First-principles data

## MgSe in R3m, #160
DFT (PBEsol) results
remark: doubtful: two programs disagree under PBEsol
lowest optical phonon frequency at Γ (imaginary shown as negative): 47.43 cm-1

## Ge2Ru6Si in P-6, #174, in the unit cell of Pd6Ge2Si
hybrid DFT (HSE06) results
computed band gap E_g: 0.0 eV

## FScSe in Pnma, #62, in the unit cell of YSeF
B1WC results
computed band gap E_g: 2.7 eV

## Li6OTe2 in P-3m1
DFT (r2SCAN) results
lowest optical phonon frequency at Γ (imaginary shown as negative): 91.33 cm-1
average high-frequency dielectric constant: 5.240
n_avg (long-wavelength limit, mean over directions): 2.289
n_e − n_o: 0.081